Computed values

gas-phase dissociative ionization e⁻ + SiH2(NHtBu) → SiH2⁺ + NHtBu + 2 e⁻
functional: ωB97M-V//ωB97X-D3(BJ)
remark: not checked against measurements
reaction threshold energy from thermochemistry at 0 K: 12.16 eV

the gas-phase dissociative ionization e⁻ + SiMe2Br → SiMeBr⁺ + CH3 + 2 e⁻
functional: PBE0-D3(BJ)//ωB97X-D3(BJ)
remark: not checked against measurements
reaction threshold energy from thermochemistry at 0 K: 10.83 eV

reactant complex (RC) for the ligand-exchange reaction RhCl(CO)2 + Al(CH3)3 → Rh(CH3)(CO)2 + Al(CH3)2Cl in the gas phase, multiplicity = 1
functional: ωB97X-D3(BJ)
Al–Cl distance (bond formed in the reaction): 3.36 angstrom
aluminum-chlorine bond order from Mayer analysis for the bond that the reaction forms: 0.00

ZrO2 [Pca21], Pb on Zr's site
functional: HSE06 hybrid DFT
remark: this charge state isn't settled
nearest-neighbor Pb-O distance (charge state +2): 2.06 angstrom
lead displacement from the lattice site in the +2 charge state: 0.14 angstrom
nearest-neighbor Pb-O distance (charge state 0): 2.09 angstrom
lead displacement from the lattice site in the 0 charge state: 0.05 angstrom
nearest-neighbor Pb-O distance (charge state -2): 2.26 angstrom
lead displacement from the lattice site in the -2 charge state: 0.12 angstrom

amorphous SiO2 bearing 4.1 OH groups per square nanometer, O atom (in a molecule with no bond to the surface; bonded to C and Si; accepting an H bond from O) of intact adsorbed SiMe3(OEt), adsorption density 0.69 nm⁻²
functional: HSE06 ΔSCF on r2SCAN+rVV10 geometries
remark: not checked against measurements; one small patch, and a learned potential made the glass; the surface is metastable, as it has a lower form
core-level O 1s binding-energy shift (relative to O bonded to C and Si in gaseous SiMe3(OEt)): 0.23 eV

CH3CHC(CH)CHCHCH adsorbed on the (111) facet of CoSi2 with Si as the terminating layer
functional: rev-vdW-DF2
smallest bond length between C of the adsorbate and Si of the surface: 1.84 angstrom
smallest bond length between C of the adsorbate and Co of the surface: 2.07 angstrom
longest carbon-carbon bond length in the adsorbate: 1.52 angstrom

bare W(110), reaction [C2H5S]* + Hf(NMe2)4 → NMe2* + [C2H5S]Hf(NMe2)3 (Hf(NMe2)4 = tetrakis(dimethylamido)hafnium) at a full inhibitor layer of diethyl sulfide (bound by Et2S → C2H5S* + C2H5*; 2.7 per nm²), 1.48 nm² cell
functional: optB88-vdW//r2SCAN+rVV10
remark: not checked against measurements; from a constrained structure, not a true saddle; the constraint may raise the top
apparent activation energy relative to the separated reactants: 1.23 eV
ETS − EIS, with the adsorbed state as initial state (IS): 2.16 eV

gas-phase dissociation CoCl(tmeda) → CoCl + tmeda, tmeda: tetramethylethylenediamine
functional: B2GP-PLYP-D3(BJ)//ωB97X-D3(BJ)
remark: not checked against measurements; the double hybrid and the other functionals disagree; spin-contaminated; an electronic state is unsure
bond cleavage energy at 0 K: 3.01 eV

amorphous Al2O3 with 7.2 OH per nm², reaction OH* + BuCCH → C6H9* + H2O (BuCCH = 1-hexyne), 1.11 nm² cell, gas at 10 Pa
functional: transition-state theory on HSE06-D3(BJ)//r2SCAN+rVV10
remark: not checked against measurements; one patch of a glass that a learned potential made; the slab has a lower form
Arrhenius-form activation energy for release of the gaseous product from the surface at 250 °C: 0.98 eV
log10 of the desorption rate constant of the gaseous product in s⁻¹ at 250 °C: 7.3

clean Cu(111) surface, S atom (bonded to H and C, and to Cu of the surface) of intact adsorbed MeSH, adsorption density 1.14 nm⁻²
functional: RPBE ΔSCF on r2SCAN+rVV10 geometries
remark: not checked against measurements
core-level S 2p3/2 binding-energy shift (relative to S bonded to H and C in gaseous MeSH, after adding the adsorbate-free surface's work function): -1.08 eV

Si [Fd-3m], cleavage through a sheet of Ga on Si sites in the (111) plane, 1.95 Ga per nm² or 1 per 4 primitive cells of the plane, neutral cell, cut between atomic planes 2.36 Å apart
functional: PBEsol on rescaled r2SCAN geometries
remark: not checked against measurements
change in unrelaxed cleavage energy per Ga atom with respect to the pristine crystal: -0.57 eV
critical stress σc for rigid cleavage, estimated at the r²SCAN peak-stress opening: 20.4 GPa
peak traction change Δσ_max/σ_max,0 relative to the pure crystal (estimated at the r²SCAN peak opening): -4.8 %

post-reaction complex of the ligand exchange TaF5 + Al(CH3)2Cl → TaClF4 + Al(CH3)2F in the gas phase, multiplicity = 1
functional: ωB97X-D3(BJ)
molar entropy at 298 K and 1 bar referenced to the isolated reactants: -182.0 J/(mol K)
internuclear distance R(F–Al) of the additional bond between the two reactant fragments: 1.86 angstrom
Mayer bond order (MBO) of the additional F–Al bond linking the reactants: 0.51
Hirshfeld partial charge summed over the first reactant's atoms: -0.08 e

CaTiO3 (perovskite), (001) film clamped to the lattice of SrMoO3, space group Pmn21, pseudocubic axes a ≤ b
functional: PBEsol on r2SCAN+rVV10 geometries
remark: not checked against measurements
a-axis Born effective charge averaged over the Ca atoms: 2.52 e
mean calcium dynamical effective charge along the b axis: 2.52 e
mean Born effective charge Z*cc of Ca: 2.39 e
a-axis Born effective charge averaged over the Ti atoms: 5.41 e
mean titanium dynamical effective charge along the b axis: 5.41 e
mean Born effective charge Z*cc of Ti: 6.62 e

a vacancy of S beside a vacancy of S across the layer in free-standing monolayer 2H-WS2
functional: r2SCAN+rVV10
remark: such values missed their lab check
(0/−1) level relative to the valence band maximum: 1.72 eV
(0/−1) level's depth below the conduction band minimum: 0.26 eV
Fermi-level position of the 0/-1 charge-state transition, with the vacuum level as zero: -4.24 eV

Al vacancy on Al-terminated fluorite PtAl2(111), unreconstructed, termination with the lowest surface energy
functional: PBEsol + transition-state theory with r2SCAN vibrations
remark: the same calculation in r2SCAN missed its lab check on pure metals' adatoms
base-10 logarithm of the defect diffusion coefficient (cm²/s) at 300 °C: -9.7
common logarithm of the surface mass-transport product δD (cm³/s) in stoichiometric material at 100 °C: -37.4
common logarithm of the surface mass-transport product δD (cm³/s) in stoichiometric material at 300 °C: -27.5
common logarithm of the surface mass-transport product δD (cm³/s) in stoichiometric material at 400 °C: -24.7

melt-quenched amorphous InGaZnO4 (quench rate 270 K/ps), In atom (bonded to 6 O; 2.03 Å from the defect) at an O vacancy (charge +2; the missing O was bonded to 3 In and 1 Ga; nearest metals In at 2.0 Å, In at 2.2 Å, Ga at 2.8 Å, In at 2.8 Å and In at 3.5 Å)
functional: r2SCAN meta-GGA
remark: such values missed their lab check, which had only other elements; a learned potential made the glass; the structure isn't a minimum in HSE06; includes a lasting rearrangement of the glass
¹¹⁵In NQCC (C_Q): -138 MHz
quadrupolar asymmetry parameter ηQ: 0.63

the aqueous equilibrium [BF(OH)3]⁻ + HF ⇌ [BF2(OH)2]⁻ + H2O
functional: PBE0-D3(BJ)/SMD//B3LYP-D4 with no outer waters
remark: not checked against measurements, and ωB97M-V/SMD's mean absolute error on binding constants is 8.1 log units
log K at 25 °C: 9.0

acid dissociation [CdF(H2O)5]⁺(aq) ⇌ [CdF(OH)(H2O)3](aq) + H2O + H⁺(aq)
functional: ωB97M-V/SMD//B3LYP-D4 with 12 explicit outer waters
remark: this method missed its lab check; the method's mean absolute error on like measurements is 1.6 log units
acid dissociation constant (pKa) at 25 °C: 11.4
standard free energy of reaction (ΔG°_r, 25 °C): 64.8 kJ mol⁻¹

gaseous Ti(C5Me5)(OMe)2⁻, singlet, anion of: dimethoxo(pentamethylcyclopentadienyl)titanium
functional: ωB97X-D3(BJ)
remark: a ground state's spin is unsure; more diffuse functions might bind the anion more; the ion is at best metastable
Hirshfeld charge q(Ti): 0.22 e
Hirshfeld charge on the pentamethylcyclopentadienyl ligand: -0.50 e
net Hirshfeld charge per methoxo group: -0.36 e

polar orthorhombic (Pca21) ZrO2 with Lu on 6.25% of the cation sites and compensating vacancies on 1.56% of the O sites, stress-free, one quasi-random Zr30Lu2O63 cell
functional: r2SCAN meta-GGA
remark: not checked against measurements
bulk modulus K (VRH): 203 GPa
Hill-averaged shear modulus: 99 GPa

pair of neutral Mg and Ni atoms in vacuum, Ni → Mg (at rest), vs. E_lab, classical scattering on the repulsive part of V(r), lowest state found
functional: scalar-relativistic r2SCAN
remark: not checked against measurements
nuclear stopping cross-section Sn(E) at E = 341 eV: 390 eV Å²
nuclear stopping cross-section Sn(E) at E = 1024 eV: 696 eV Å²
nuclear stopping cross-section Sn(E) at E = 3415 eV: 1100 eV Å²
nuclear stopping cross-section Sn(E) at E = 10245 eV: 1520 eV Å²

zinc-blende SiC, substitutional Mn impurity at the C site, 1 × 10²⁰ defects per cm³ in the +2 charge state, 3 unpaired spins each, manganese displaced to an interstitial-like position next to its vacated site, excluding scattering by free carriers
functional: PBEsol (partly with r2SCAN force constants) + T-matrix and Boltzmann transport
remark: the same calculation in r2SCAN missed its lab check on dopants that give free carriers; the defect's scattering is probably a little low; leaves out scattering by the defect's spin or reorientation; may not be converged in the phonon mesh; from a small supercell, whose images affect the defect strongly
reduction in lattice thermal conductivity at room temperature: 68 %
increase in inverse thermal conductivity at room temperature: 4.4 m K/kW

CH3C(O)OOH + SiH(SiH3)(OSiH3)2 → CH3COOH + SiH(OSiH3)3 (in water), purely implicit solvation in pure water, undissociated molecules at 1 M
functional: DLPNO-CCSD(T)/CBS//B3LYP-D4 plus ωB97M-V/SMD solvation
remark: checked against only a few measurements
ΔG_rxn at 25 °C: -562.6 kJ mol⁻¹

Ti5Si3 [P63/mcm], Au migration by the vacancy mechanism, on Ti's site, paired with a vacancy of Ti, rich limits set by the pure elements or spontaneous vacancies, ignoring other compounds
functional: RPBE on r2SCAN geometries
remark: the same calculation in r2SCAN missed its lab check; diffusion in real samples may be far faster
activation energy of diffusion with equilibrium vacancies, Ti-rich: 4.90 eV
activation energy of diffusion with equilibrium vacancies, Si-rich: 3.70 eV